Q: What does HSE06 give for substitutional fluorine on the sulfur site in In6S7 [P2_1/m] (atomic position 2e: 0.83, 0.25, 0.97)?
A: The E(+/0) - E_VBM is 0.81 eV and the E_CBM - E(+/0) is 0.00 eV.

Task: estimate the HSE06 result for substitutional silicon on the vanadium site in O4VY [Cmcm].
Answer: E(0/-) - E_VBM 1.02 eV and E_CBM - E(0/-) 3.86 eV

Q: What does HSE06 give for a substitutional indium impurity in lonsdaleite Si?
A: The E(0/-) - E_VBM is 0.04 eV and the E_CBM - E(0/-) is 0.93 eV.
In experiments on Si (Fd-3m), the defect level above the valence band is 0.16 eV (for In, 300 K, acceptor) and the defect level above the valence band is 0.165 eV (for In, acceptor).

Task: estimate the HSE06 result for hydrogen in an interstitial position in CaGeO3 wollastonite.
Answer: E(+/-) - E_VBM 4.18 eV and E_CBM - E(+/-) 1.31 eV

Q: What does HSE06 give for substitutional silicon on the antimony site in BaNbO6Sb [P-31c]?
A: The E(+/0) - E_VBM is 1.35 eV, the E_CBM - E(+/0) is 2.85 eV, the E(0/-) - E_VBM is 1.44 eV and the E_CBM - E(0/-) is 2.76 eV.

Q: What does r²SCAN with HSE06 band edges give for O vacancy in V2O3(SeO4)2 [C2/c] (site 8f at 0.15 0.12 0.91) (remark: further charges may be stable)?
A: The E(2+/0) - E_VBM is 2.00 eV and the E_CBM - E(2+/0) is 1.74 eV.

Task: estimate the HSE06 result for Ti on Al's site in Sr2Al2O5 [Ima2] (site 4a at 0 0 0.5) (remark: further charges may be stable).
Answer: E(+/0) - E_VBM 2.96 eV and E_CBM - E(+/0) 1.61 eV

Task: estimate the HSE06 result for substitutional potassium on the barium site in BaHf2O5 [C2/m] (at (0, 0, 0), Wyckoff 2a) (remark: further charges may be stable).
Answer: E(+/0) - E_VBM 0.50 eV, E_CBM - E(+/0) 4.61 eV, E(0/-) - E_VBM 0.69 eV and E_CBM - E(0/-) 4.42 eV